Computed values

| Crystal | Space group | System | Theory | Remark | Result |
|---|---|---|---|---|---|
| Al1 Mo3 | Pm-3n | randomly located oxygen interstitial defects (O_i), N_defects/N_sites = 12.0/100 | DFT (PBEsol) | - | Fermi-level DOS per atom 0.53 states/(eV atom) |
| Al3 Ir1 | P6_3/mmc | isolated 0.21 nm thick (11-20) slab, 1-atom-thick layer | PBEsol + non-self-consistent spin-orbit coupling on rescaled r2SCAN geometries | partly reconstructed from the ideal cut | Fermi-level DOS per atom 0.727 states/(eV atom) |
| Ni45Al30O25 in amorphous form | - | quenched from the melt, started from a ferromagnetic spin configuration | r2SCAN on PBEsol geometries | its elements have begun to separate, so it may depend on the cell's size; this functional tends to overestimate metals' moments; a learned potential made the glass | g(EF) 0.47 states/(eV atom) |
| Al3 Sc1 | Pm-3m | Cu randomly substituted for Al, 5.8 defects per 100 lattice sites, i.e. 8% of the Al sublattice | LDA on PBEsol geometries | - | Fermi-level DOS per atom 0.33 states/(eV atom) |
| Al2 Pt1 | Fm-3m | free-standing [100] NW (diameter 0.58 nm), Al6Pt3 per period, 9 atoms in total | DFT (r2SCAN) | - | broadened density of states at the Fermi level (EF in the band gap) 0.0007 states/(eV atom) |
| OsSi | Pm-3m | free-standing 1.18 nm diameter [110] nanowire, 36 atoms per repeat, as Os18Si18 | RPBE on rescaled r2SCAN geometries | functionals differ widely on its moments; its moments gain little, and may vanish with more k-points | Fermi-level DOS per atom 0.922 states/(eV atom) |
| Ni1 Si1 | Pnma | isolated 1.28 nm thick (100) slab, atomic layers: 20, termination: Si on Ni (both surfaces), as-cut outer layer spacing: 0.87 Å, adsorbate: H (ordered, top surface), coverage: 5.4 atoms/nm² | DFT (r2SCAN) | - | DOS at EF per conductor atom 0.258 states/(eV atom) |
| OsAl | Pm-3m | free-standing 2.33 nm thick (110) film, 11 atomic layers | PBEsol + non-self-consistent spin-orbit coupling on rescaled r2SCAN geometries | - | Fermi-level DOS per atom 0.715 states/(eV atom) |
| Al1 Cu1 | C2/m | Cl randomly substituted for Cu, 6.0 defects per 100 lattice sites, i.e. 12% of the Cu sublattice | LDA on PBEsol geometries | the lattice partly rebuilt itself on relaxing | Fermi-level DOS per atom 0.25 states/(eV atom) |
| N1 Ta2 | P-3m1 | isolated 1.47 nm thick (0001) slab, 9-atomic-layer slab, Ta-terminated on both sides, unrelaxed spacing of 1.26 Å to the subsurface N layer | RPBE on rescaled r2SCAN geometries | - | Fermi-level DOS per atom 0.359 states/(eV atom) |
| Re | P6_3/mmc | isolated 0.63 nm thick (10-11) slab, 6-atomic-layer slab, Re-terminated on both sides with an unrelaxed first interlayer spacing of 0.35 Å | PBEsol on rescaled r2SCAN geometries | - | Fermi-level DOS per atom 1.10 states/(eV atom) |
| CuAl2 | I4/mcm | free-standing 1.1 nm thick (100) film, 11 atomic layers, both faces Al-terminated and cut 1.09 Å above the next Al layer, with 3.5 Cl atoms/nm² adsorbed in an ordered layer on the top face | RPBE on rescaled r2SCAN geometries | partly reconstructed from the ideal cut | DOS at EF per conductor atom 0.368 states/(eV atom) |
| Rh | Fm-3m | randomly placed Ge atoms on Rh sites, 2.9 per 100 lattice sites | LDA on PBEsol geometries | - | Fermi-level DOS per atom 1.2 states/(eV atom) |
| Si2 Zr1 | Cmcm | free-standing [001] NW (diameter 0.59 nm), Zr2Si4 per period, 6 atoms in total | DFT (r2SCAN) | magnetic here, unlike the bulk, perhaps spuriously | Fermi-level DOS per atom 0.363 states/(eV atom) |
| Ir | Fm-3m | Nb randomly substituted for Ir, N_defects/N_sites = 5.8/100 | LDA on PBEsol geometries | - | Fermi-level DOS per atom 0.85 states/(eV atom) |
| Al1 Ni1 | Pm-3m | Si randomly substituted for Al, 6.1 defects per 100 lattice sites, i.e. 12% of the Al sublattice | DFT (PBEsol) | - | Fermi-level DOS per atom 0.37 states/(eV atom) |
| Al2 Sc1 | Fd-3m | isolated 0.5 nm thick (100) slab, 5-layer slab, Al-terminated on both sides | PBEsol on rescaled r2SCAN geometries | - | Fermi-level DOS per atom 0.398 states/(eV atom) |
| Lu1 Si1 | Cmcm | site-exchange disorder, long-range atomic order 0.75, ordered limit 1, random limit 0 | LDA on PBEsol geometries | the lattice partly rebuilt itself on relaxing; a cell changed shape, which a film might not allow; not fully relaxed | Fermi-level DOS per atom 0.56 states/(eV atom); per-atom energy increase over the pristine crystal 0.285 eV per atom |
| Ni | Fm-3m | free-standing 0.56 nm diameter [111] nanowire, 14 atoms per repeat | DFT (PBEsol) | a lower magnetic state may have been missed | Fermi-level DOS per atom 2.61 states/(eV atom) |
| Pt | Fm-3m | free-standing 0.68 nm thick (111) film, 3 atomic layers, with 7.5 O atoms/nm² adsorbed in an ordered layer on the top face | r2SCAN on rescaled PBEsol geometries | - | DOS at EF per conductor atom 1.15 states/(eV atom) |
| Mo3 Si1 | Pm-3n | randomly located oxygen interstitial defects (O_i), N_defects/N_sites = 6.2/100 | r2SCAN on PBEsol geometries | the interstitials may not be on their most stable site; not fully relaxed | Fermi-level DOS per atom 0.47 states/(eV atom) |
| W2N | I41/amd | free-standing 0.48 nm diameter [110] nanowire, 9 atoms per repeat, as W6N3 | PBEsol on rescaled r2SCAN geometries | partly reconstructed from the ideal cut; functionals differ widely on its moments | Fermi-level DOS per atom 0.387 states/(eV atom) |
| Ti | P6_3/mmc | free-standing [0001] NW (diameter 0.79 nm), 13 atoms per unit cell | DFT (r2SCAN) | partly reconstructed from the ideal cut; a lower magnetic state may have been missed; magnetic here, unlike the bulk, perhaps spuriously | Fermi-level DOS per atom 0.514 states/(eV atom) |
| Si1 Ta2 | I4/mcm | free-standing [001] NW (diameter 0.98 nm), Ta16Si8 per period, 24 atoms in total | RPBE on rescaled r2SCAN geometries | partly reconstructed from the ideal cut; functionals differ widely on its moments | Fermi-level DOS per atom 0.685 states/(eV atom) |
| N1 Ta1 | Fm-3m | isolated 1.32 nm thick (100) slab, 6-layer slab | DFT (r2SCAN) | - | Fermi-level DOS per atom 0.331 states/(eV atom) |
| Ru50Zr50 in amorphous form | - | generated by melt quenching | DFT (PBEsol) | a learned potential made the glass | g(EF) 0.80 states/(eV atom) |
| Al1 Ti1 | P4/mmm | free-standing [100] NW (diameter 1.28 nm), Miller indices of the 4-atom cell, 32 atoms per periodic unit, composition Al16Ti16 | DFT (r2SCAN) | magnetic here, unlike the bulk, perhaps spuriously | Fermi-level DOS per atom 0.515 states/(eV atom) |
| Pd2Al3 | P-3m1 | free-standing 1.03 nm thick (0001) film, 10 atomic layers, both faces Al-terminated and cut 1.02 Å above the next Pd layer | PBEsol on rescaled r2SCAN geometries | - | Fermi-level DOS per atom 0.197 states/(eV atom) |